Formula; Space group; Case; Functional; Remark; Result
CaMgIn intermetallic; Pnma; (001) surface, d_slab = 13.1 Å; AM05; -; N(E) within ~0.2 eV of EF 0.715 states/eV per atom
SSeSn; C2; neutral vacant Sn site, 36-atom host supercell, chemical potentials taken from the elemental phases; DFT-r2SCAN; doubtful: it includes the strain energy of another functional's geometry; formation energy 2.62 eV
Ca2CoPt3Si4; P-4m2; neutral Co-on-Si antisite (site 2 of 3), 30-atom cell; HISS; doubtful: the cells may be in different spin or electronic states, so their differences needn't come from the stated change; "N(E) within ~0.4 eV of EF 0.338 states/eV per atom; spin polarization around the Fermi energy -0.49 %; total spin moment per cell 8.356 μ_B; maximum atom-resolved spin moment 2.553 μ_B"
AsLi₂SSe₃Tl; Cm; -; DFT-PBEsol; -; "mean nearest-neighbour distance of S 2.192 Å; mean nearest-neighbour distance of Se 2.346 Å"
dipalladium silicide (Pd₂Si); P4/nmm; neutral vacant Pd site (9-fold site), 24 atoms/cell; TASK; -; N(E) within ~0.4 eV of EF 0.189 states/eV per atom
Sc₄IrCu₂Zn intermetallic; R3̄m; (101̄0) surface, d_slab = 4.0 Å; DFT-HSE06; doubtful: it includes the strain energy of another functional's geometry; γ_surf 1.55 J m⁻²
S₄TeZr; -; neutral Te antisite on the Zr site in a sheet, 36 atoms/cell; r2SCAN+D3(BJ); -; ionisation energy 6.25 eV
Cs2OsCl6; Fm-3m; (110) surface, 10.8 Å film; TASK; -; maximum atom-resolved spin moment 1.715 μ_B
ordered TaSe₂.₂₅S₀.₇₅; Pm; -; rev-vdW-DF2; -; "N(E) within ~0.4 eV of EF 0.225 states/eV per atom; enthalpy of mixing ΔH_mix from the P21/m end members TaSe₃ and TaS₃ 5.880 meV atom⁻¹"
nickel (Ni); -; As substitutional, substituted fraction x = 1/27; DFT-PBEsol; -; energy of substitution -0.73 eV
Ba8Au2AgP; P2/m; neutral N interstitial, 24-atom cell; DFT-r2SCAN; -; N(E) within ~0.4 eV of EF 0.708 states/eV per atom
Ta₃MoSi₂ (tantalum molybdenum silicide); Fmm2; -; DFT-PBEsol; -; "N(E) within ~0.2 eV of EF 0.789 states/eV per atom; isotropic shear modulus μ (Hill approximation) 113.3 GPa; VRH Young's modulus 292.4 GPa; VRH Poisson's ratio 0.291; longitudinal sound velocity vl (polycrystalline) 5.548 km/s; polycrystalline transverse sound velocity 3.015 km/s"